At the PBE level, trigonal Cd3HgS3Se (P3m1) (+3.6% shear strain between [1-100] and [11-20]) shows an energy relative to the unstrained structure of 1.692 meV per atom and a τ_shear of 0.554 GPa.

At the PET-MAD-S 1.6 (machine-learned potential) level, monoclinic InGaAlN3 (Cm) (-1.2% uniaxial strain along [100]) shows an energy relative to the unstrained structure of 1.472 meV per atom and a uniaxial stress σ (positive in tension) of -3.145 GPa.